At the DFT-HSE06 level, an In–Nb defect pair (In_Hf–Nb_Hf) in monoclinic hafnia (charge +1, spin 1/2, about C1 symmetry, nucleus: O with 3 Hf at 2.04 to 2.19 Å, 2.71 Å from the atom with the most spin) shows a ¹⁷O principal hyperfine coupling constant (smallest in magnitude) of -0.54 MHz, a ¹⁷O A-tensor eigenvalue of intermediate magnitude of -1.00 MHz, a ¹⁷O A-tensor eigenvalue of largest magnitude of -30.2 MHz and a core contribution to the ¹⁷O Fermi contact term of 8.22 MHz.